First-principles data

non-crystalline InGaZnO4 carrying 6.9 OH per nm² of surface, Si atom (bonded to 2 N and 2 C) of intact adsorbed SiMe2(NMe2)2, adsorbed at a surface density of 0.86 × 10¹⁴ per cm² by r2SCAN+rVV10 (remark: one small patch, and a learned potential made the glass; the surface is metastable, as it has a lower form; a bond of the surface opens) => shortest bond length Si-N 1.75 Å, longest bond length Si-N 1.82 Å, shortest bond length Si-C 1.85 Å, longest bond length Si-C 1.86 Å, height above the adsorbate-free surface's top heavy atom 2.3 Å
amorphous Si3N4 with 4.3 NH2 and 4.3 NH per nm², surface Si atom (bonded to 3 N, and to O of the adsorbate; 2.4 Å below the adsorbate-free surface's top heavy atom) beside reacted W(CO)6 (inserted into a surface Si-N bond), coverage 0.86 per nm² by r2SCAN+rVV10 (remark: one small patch, and a learned potential made the glass; the surface is metastable, as it has a lower form; other products may be lower) => shortest bond length Si-N 1.68 Å, longest bond length Si-N 1.71 Å, bond length Si-O (to the adsorbate) 1.69 Å
amorphous Si2N2O with 1.7 NH2, 3.4 OH and 3.4 NH per nm², surface Si atom (bonded to 4 N; 3.4 Å below the surface's top heavy atom) by r2SCAN+rVV10 (remark: one small patch, and a learned potential made the glass; the surface is metastable, as it has a lower form) => shortest bond length Si-N 1.72 Å, longest bond length Si-N 1.84 Å
Ru(0001), with a full layer of H in fcc hollows, Si atom (in C6H19N2Si, which has no bond to the surface; bonded to 2 N and 2 C) of reacted SiMe2(NMe2)2 (turned into C6H19N2Si (with H from the slab, with no bond to the surface)), coverage 0.99 per nm² by r2SCAN+rVV10 (remark: other products may be lower) => shortest bond length Si-N 1.69 Å, longest bond length Si-N 1.89 Å, shortest bond length Si-C 1.84 Å, longest bond length Si-C 1.87 Å, height above the adsorbate-free surface's top heavy atom 4.6 Å
α-cristobalite SiO2(101) with 4.9 single silanols per nm², Si atom (in C4H12N2Si; bonded to 2 N, and to O of the surface) of the adsorbed product of the step O-SiH(NMe2)2* + H → O-Si(NMe2)2* + H2 (earlier: SiH(NMe2)3 binds at O-H and loses NMe2 as HNMe2), coverage 0.61 per nm² by r2SCAN+rVV10 (remark: the product may have lower forms) => shortest bond length Si-N 1.71 Å, longest bond length Si-N 1.77 Å, bond length Si-O (to the surface) 1.63 Å, height above the adsorbate-free surface's top heavy atom 1.6 Å